formula  symmetry  system  functional  remark  C_Q(¹⁷O) [MHz]  net spin within the atom's Voronoi cell [electrons]
alpha-quartz SiO2  P3221  Ga on Si's site next to N on O's site, charge 0, spin 1, about C1 symmetry, nucleus: O with 1 Si at 1.59 Å and 1 Ga at 1.77 Å, 2.86 Å from the atom with the most spin  r²SCAN on HSE06 geometries  -  -4.56  0.018
monoclinic HfO2  P21/c  W on Hf's site, charge -2, spin 1, about C1 symmetry, nucleus: O with 3 Hf at 2.14 to 2.20 Å and 1 W at 2.36 Å, 2.36 Å from the atom with the most spin  r²SCAN on HSE06 geometries  this charge is never the stable one  -0.59  0.059